We ran r2SCAN+U on the zinc nickel oxide ZnNi₃O₇ in R3̄, No. 148 and found that its G is 50 GPa and its Young's modulus is 131 GPa.
When Sr₃Ni₆Sb₄As₂ in Immm, No. 71 is calculated with r2SCAN meta-GGA, the magnetic moment is 0.00 μB per atom.
When Li4Cu2TaVS8 in P-4m2 (temperature: 300) is calculated with r2SCAN meta-GGA, the c-axis phonon thermal conductivity κ_ph at T = 300 K (Boltzmann transport equation, r²SCAN meta-GGA) is 7.68 W/mK.
When RbBaSnNbO6 in F-43m is calculated with r2SCAN meta-GGA, the G is 108 GPa and the Young's modulus is 267 GPa.
When Rb₃CuO₂F₂ in Immm, No. 71 is calculated with HSE06 hybrid DFT, the computed energy band gap is 3.12 eV.
We ran r2SCAN+U on monazite-type CeVO₄ (remark: the magnetic order is undecided) and found that its magnetic moment is 0.17 μB per atom.
We ran phonons alone in r2SCAN, at 300 K on the titanium niobium boride TiNbB₄ in P6/mmm, No. 191 and found that its electronic mean free path ℓ at T = 300 K calculated with r²SCAN is 14.9 nm.
When the lithium fluoride LiF in P6₃/mmc, No. 194 is calculated with DD-r2SCANH, the computed energy band gap is 14.25 eV. Experiment gives LiF (Fm-3m) a band gap of 13.6 eV (direct, at zone centre).
We ran Meep, on r2SCAN with the gap of HSE06 on the strontium aluminum niobium oxide Sr₂AlNbO₆ in Fm3̄m, No. 225 and found that its 193 nm extinction ratio as a wire-grid polarizer is 25.9 dB and its pass-axis transmittance of the wire grid at 193 nm is 28 %.
When the scandium thallium carbide Sc₂TlC in P6₃/mmc, No. 194 is calculated with DFT (PBEsol), the density is 7.00 g cm⁻³, the energy above the convex hull of competing phases is 13 meV per atom and the density of states at the Fermi energy is 0.45 per eV per atom.
When CoTi6N4 in Cmcm is calculated with r2SCAN meta-GGA, the density is 5.59 g cm⁻³, the energy above the convex hull of competing phases is 20 meV per atom, the cohesive energy of the solid is 6.26 eV per atom and the density of states at the Fermi energy is 0.48 per eV per atom.
When LiAg₃Si₂O₆ in Pc, No. 7 is calculated with HSE06 hybrid DFT, the computed energy band gap is 2.31 eV.
We ran Boltzmann equation in the hybrid HSE06 on the thallium copper scandium sulfide TlCu₃Sc₂S₅ in Cmcm, No. 63 (temperature: 300) and found that its HSE06-BTE ⟨κ_l⟩ at 300 K is 1.04 W/mK, its κ_L along the lowest-κ direction at 300 K (HSE06, BTE) is 0.66 W/mK, its κ_L,max/κ_L,min at 300 K (HSE06, BTE) is 2.26, its average frequency-normalised phonon broadening at 300 K at the HSE06 level is 6.0 % and its fraction of the lattice thermal conductivity due to wave-like tunneling at 300 K with the HSE06 hybrid functional is 26 %.
When YAlSe₂S in Pnma, No. 62 is calculated with Meep, on r2SCAN+rVV10 with the gap of HSE06, the efficiency of one zone of a flat lens at a wavelength of 532 nm is 79 %.
When the tantalum beryllium carbide Ta₄Be₂C₅ in P3̄m1, No. 164 is calculated with r2SCAN meta-GGA, the room-temperature resistivity is 32.5 μΩ·cm.
When Ge₅Te₄Se in R3m, No. 160 (temperature: 300) is calculated with Boltzmann equation in r2SCAN+rVV10, the isotropic average of the lattice thermal conductivity tensor at 300 K (Boltzmann transport, r2SCAN meta-GGA) is 2.05 W/mK, the 300 K lattice thermal conductivity (LTC) in the lowest-κ direction from r2SCAN Boltzmann transport calculations is 1.21 W/mK, the ratio of maximum to minimum directional lattice thermal conductivity at 300 K from the Boltzmann transport equation with the r2SCAN functional is 2.04, the mean fractional phonon linewidth at T = 300 K from r²SCAN Boltzmann transport calculations is 2.71 % and the coherence fraction κ_C/(κ_P + κ_C) at 300 K from r2SCAN BTE calculations is 14.42 %.
We ran HSE06 hybrid DFT on the lithium titanium oxide Li₂TiO₃ in C2/c, No. 15 and found that its optical dielectric constant is 4.40, its lowest zone-centre optical mode frequency is 61 cm⁻¹ and its highest phonon frequency at Γ with the non-analytical term correction is 824 cm⁻¹.
When Mg₂Fe₃Si₃N₈ in P4̄, No. 81 (double counting: fixed, bands: r2scan, kelvin: 600) is calculated with r2SCAN+DMFT at 600 K with a fixed double counting, the sensitivity of the electrical resistivity to a factor-of-ten decrease in the assumed scattering rate is 33 % and the κ_el (DMFT, PM phase, T = 600 K) is 0.6 W/mK.
When Li₂GeP₂ in I4̄2d, No. 122 is calculated with r2SCANh, the computed energy band gap is 2.12 eV.
We ran HSE06 hybrid DFT on Ba₃Dy₂Ag₂O₅Te₂ in I4/mmm, No. 139 (remark: 4f levels left out) and found that its computed energy band gap is 2.65 eV.
We ran HSE06 hybrid DFT on corundum-type Mg₄Nb₂O₉ and found that its computed energy band gap is 5.38 eV.
We ran HSE06 hybrid DFT on ilmenite-type CaSnO₃ and found that its lattice thermal conductivity along the a axis at 300 K from the Boltzmann transport equation with HSE06 is 13.37 W/mK, its lattice thermal conductivity along the b axis at 300 K from the Boltzmann transport equation with HSE06 is 13.37 W/mK, its BTE-predicted c-direction phonon thermal conductivity κ_ph at 300 K in HSE06 is 9.15 W/mK, its phonon mean free path at 50% cumulative lattice thermal conductivity at 300 K (BTE, HSE06) is 68.9 nm, its HSE06-BTE average κ_lat at 300 K with no isotope scattering is 12.15 W/mK and its fractional four-phonon scattering rate Γ_4/Γ_tot of heat-carrying phonons at 300 K from the HSE06 Boltzmann transport equation (BTE) is 3.1 %. When CaSnO3 (Pnma) is measured, the thermal conductivity is 0.0327 W/(cm K) (ceramic, 318.7 K, sample density 5.08 g/cm3, water absorption 0.57%, longitudinal heat flow) and the thermal conductivity is 0.0333 W/(cm K), or 3.33 W/(m K) (338.6 K, specimen density 5.08 g/cm3, 0.57% water absorption).
We ran r2SCAN meta-GGA on Mg3B4O in R-3m and found that its K_0 is 154 GPa.
When RbDyP₂O₇ in P2₁/c, No. 14 is calculated with r2SCAN meta-GGA, the G is 24 GPa and the Young's modulus is 59 GPa.